Computed values

r2SCAN gives AgAl2Pr in #166 an ε2 at 3 eV excluding the intraband (Drude) term of 16 and an ε2 at 5 eV excluding the intraband (Drude) term of 7.1.
r2SCAN gives Ca2InGa6 in P-3m1 a principal EFG component Vzz at the Ca site of 0.33 ×10²¹ V/m², an asymmetry parameter η of the Ca EFG tensor of 0.00, an unsigned quadrupole coupling constant (QCC) of Ca of 0.326 MHz, a highest ν_NQR(Ca) of 0.070 MHz, a principal EFG component Vzz at the In site of -2.73 ×10²¹ V/m² and an asymmetry parameter η of the In EFG tensor of 0.00.